gaseous GeCl2(OMe2), name: dichloro(dimethyl ether)germanium
functional: G0W0@ωB97X-D3(BJ)//ωB97X-D3(BJ)
remark: not checked against measurements
binding energy of occupied level 15, counted from the highest, with levels of like energy grouped: 22.5 eV
binding energy of occupied level 16, counted from the highest, with levels of like energy grouped: 23.8 eV
binding energy of occupied level 17, counted from the highest, with levels of like energy grouped: 24.5 eV
binding energy of occupied level 18, counted from the highest, with levels of like energy grouped: 24.6 eV
binding energy of occupied level 19, counted from the highest, with levels of like energy grouped: 33.4 eV